{"formula": "NiRuTaTe2", "sg": "P21", "xc": "r2SCAN+rVV10", "magnetic moment [μB per atom]": 0.00}
{"formula": "rhombohedral F3Fe", "sg": "R32", "xc": "r2SCAN+U", "formation energy [eV per atom]": -2.52, "experimental value": "F3Fe (trigonal, R-3c): formation enthalpy -2.7 eV/atom"}
{"formula": "cubic FeMnNi2", "sg": "Fm-3m", "xc": "r²SCAN", "calculated band gap [eV]": 0.00}
{"formula": "RbSbAsF7", "sg": "P-1", "xc": "r2SCAN+D3", "formation energy [eV per atom]": -2.55}
{"formula": "tetragonal O4PbRa2", "sg": "I4/mmm", "xc": "r²SCAN", "formation energy [eV per atom]": -2.12}
{"formula": "monoclinic MgNaO6Rb3Te", "sg": "C2", "xc": "r²SCAN", "volume [Å³ per atom]": 14.8}
{"formula": "Zr3N4", "sg": "Pnma", "xc": "r²SCAN", "calculated least direct gap [eV]": 0.20, "experimental value": "Zr3N4 (cubic Th3P4 type, I-43d): band gap 1.6 eV (direct; spectroscopy combined with theory, soft X-ray spectroscopy)"}
{"formula": "NaLi3Cl4", "sg": "Cmmm", "xc": "HSEsol", "formation energy [eV per atom]": -1.96}